First-principles data

At the PBEsol ΔSCF on r²SCAN+rVV10 geometries level, a surface Hf atom (bonded to 4 O, and to 2 O of the adsorbate; 0.7 Å below the adsorbate-free surface's top heavy atom) beside reacted hexafluoroacetylacetone (enol) (split into C5HF6O2 (on Hf and O) and H (on O)) on HfO2(001) (monoclinic, clean surface) (adsorption density 0.95 nm⁻²) (remark: its lab check passed, but had no case like this; the surface is metastable, as it has a lower form; other products may be lower; less sure for a transition metal in a compound) shows a hafnium 4f7/2 core-electron binding energy shift (ΔCEBE) from the same level in the substrate of -0.24 eV.